formula & symmetry & case & theory & mixing energy [meV/atom] & interaction parameter [eV per shared site] & density [g/cm³] & volume above Vegard's law [%] \\
\hline
Zr0.257Ce0.743O2 & Fm-3m & random alloy & DFT-r2SCAN & 24.8 & 0.389 & 6.85 & 1.1 \\
V$_{2.25}$Mo$_{0.75}$B$_{2}$ & P4/mbm, #127 & random substitutional alloy & DFT-r2SCAN & -32.2 & -0.286 & 6.79 & 0.3 \\